Crystal; Symmetry; Case; Theory; Remark; Result
anatase O2Ti; -; Y at the Ti position, in the q = -1 charge state; DFT-r2SCAN; -; "Bader charge of O (mean over 4 atoms 2.1 Å from the defect's centre) -1.19 e; Bader charge of O (mean over 2 atoms 2.2 Å from the defect's centre) -1.20 e; Bader charge of Ti (mean over 4 atoms 3.1 Å from the defect's centre) 2.32 e; Bader charge of Ti (mean over 4 atoms 3.8 Å from the defect's centre) 2.32 e; Bader charge of O (one atom 3.9 Å from the defect's centre) -1.17 e; Bader charge of O (mean over 2 atoms 4.4 Å from the defect's centre) -1.16 e"
gas-phase dissociative ionization e⁻ + Si(OMe)3(OCH2CF3) → Si(OMe)2(OCH2CF3) + OCH3⁺ (rearranged) + 2 e⁻; -; -; ωB97M-V//ωB97X-D3(BJ); not checked against measurements; thermochemical threshold energy at 0 K 12.55 eV
amorphous InGaZnO4; -; In atom (bonded to 5 O at 2.04 to 2.38 Å), defect-free quenched configuration #8; DFT-r2SCAN; "such values missed their lab check, which had only other elements; a learned potential made the glass"; "quadrupole coupling C_Q of ¹¹⁵In -294 MHz; field-gradient asymmetry η 0.36"
cubic Cu; Fm-3m; [100] tensile test at a constant confining pressure of 8 GPa, other stresses relaxed, stress and strain measured from the hydrostatically compressed state; DFT-r2SCAN; past the first instability in r2SCAN; "volume change (at 10% tensile strain) 2.7 %; volume change (at 12.5% tensile strain) 3.8 %; volume change (at 15% tensile strain) 5.0 %; volume change (at 17.5% tensile strain) 6.4 %; volume change (at 20% tensile strain) 7.8 %; volume change (at 22.5% tensile strain) 9.2 %"
a free-standing (110) film of 6 cation layers cut from tetragonal (P42/nmc) HfO2; -; indexed on a 3.6 × 3.6 × 5.2 Å cell, with 2 HF taken up on each face per 26 Å² cell; r2SCAN+rVV10; "not checked against measurements; it may have no barrier to the lower form; only metastable"; "surface stress along the cell's 5.04 Å edge (positive if tensile) 0.93 N/m; surface stress perpendicular to the cell's 5.04 Å edge (positive if tensile) 1.56 N/m; magnitude of the shear surface stress along the cell's 5.04 Å edge 0.00 N/m"
the reaction Al(CH3)2BrCl* + ScBr2* → Al(CH3)BrCl* + Sc(CH3)Br2* on Al/Sc-terminated Al3Sc(111); -; -; RPBE//rev-vdW-DF2; this method puts whole depositions too far uphill; reaction energy (each species adsorbed separately) -0.25 eV
amorphous In-Ga oxide (In:Ga = 2:1); -; O atom (bonded to 3 In and 1 Ga at 2.07 to 2.23 Å), defect-free, quenched sample 2; r2SCAN with semicore states; "such values missed their lab check; a learned potential made the glass"; quadrupole coupling C_Q of ¹⁷O -2.13 MHz
reaction Rh(CH3C(O)CHC(CH2)O)(acac)2* → Rh(acac)2* + CH3C(O)CHC(CH2)O* on Rh(111); -; acac: acetylacetonate; optB88-vdW//rev-vdW-DF2; this method puts whole depositions too far uphill; reaction energy (each species adsorbed separately) -0.33 eV
gas-phase dissociative electron attachment e⁻ + GeEt4 → GeEt3 + C2H5⁻; -; -; B2GP-PLYP-D3(BJ)//ωB97X-D3(BJ); not checked against measurements; thermochemical threshold energy at 0 K 3.59 eV
Σ51 (772)[1-10] symmetric tilt grain boundary in bcc Mo; -; -; RPBE; not checked against measurements; work of separation 3.79 J/m²
gaseous NbBr⁻; -; sextet, anion of: niobium monobromide; ωB97X-D3(BJ); a ground state's spin is unsure; Nb-Br distance 2.602 Å
Ti-substituted Hf0.5Zr0.5O2 (monoclinic, P21/c) with a Ti cation fraction of 6.25%; -; fully relaxed, single Hf15Zr15Ti2O64 SQS; HSE06 on r2SCAN+rVV10 geometries; not checked against measurements; energy relative to the polar Pca21 phase -68.9 meV per formula unit
a-In–Ga–Zn–O with cation ratio In:Ga:Zn = 4:2:3; -; "O atom (bonded to 3 In and 1 Ga; 3.76 Å from the defect) at an O vacancy holding one H (charge +1; as H on metal; the missing O was bonded to 2 In and 2 Zn; nearest metals Zn at 1.8 Å, Zn at 1.9 Å, In at 2.0 Å, In at 2.6 Å and In at 3.7 Å)"; DFT-r2SCAN; "not checked against measurements; a learned potential made the glass; without the cell's charged background, about 0.2 eV higher per unit of positive charge; with the core hole its sign may differ"; "initial-state O 1s binding-energy shift (relative to its element's mean in the defect-free film) 0.22 eV; initial-state O 1s binding-energy shift (relative to the same atom without the defect) 0.03 eV"
a-Al2O3 (7.2 OH/nm²); -; "N atom (in C12H31N4W; bonded to 2 C and W; accepting an H bond from O) of reacted W(NtBu)2(NMe2)2 (turned into C12H31N4W (with H from the slab, on O)), areal coverage of 0.45 per square nanometer"; HSE06 ΔSCF on r2SCAN+rVV10 geometries; "not checked against measurements; one small patch, and a learned potential made the glass; the surface is metastable, as it has a lower form; other products may be lower"; core-level N 1s binding-energy shift (relative to N bonded to 2 C and W in gaseous W(NtBu)2(NMe2)2) 0.13 eV
the reaction cyclo[C(CC)CCHCHCH]* → CCHCHCHCCC* on Al/Ni-terminated NiAl(110); -; -; harmonic transition-state theory on optB88-vdW//rev-vdW-DF2; the same calculation in rev-vdW-DF2 missed its lab check on barriers; "log10 of the forward rate constant in s⁻¹ (200 °C) -2.3; log10 of the forward rate constant in s⁻¹ (300 °C) 0.5; log10 of the forward rate constant in s⁻¹ (400 °C) 2.5; log10 of the backward rate constant in s⁻¹ (300 °C) 5.6"
the reaction SiBr2I2* → SiBrI2* + Br* on Si-terminated NbSi2(10-12); -; -; harmonic transition-state theory on r2SCAN+rVV10//rev-vdW-DF2; "the same calculation in rev-vdW-DF2 missed its lab check on barriers; further bonds break past the saddle"; "log10 of the forward rate constant in s⁻¹ (200 °C) 10.5; log10 of the forward rate constant in s⁻¹ (300 °C) 10.9; log10 of the forward rate constant in s⁻¹ (400 °C) 11.2; log10 of the backward rate constant in s⁻¹ (300 °C, per site at unit coverages) -3.0; log10 of the reaction probability per collision from the gas (300 °C) -0.6"